Calculated properties

[TASK] Sr₂AuP (R3m, no. 160): effective mass of electrons = 0.46 mₑ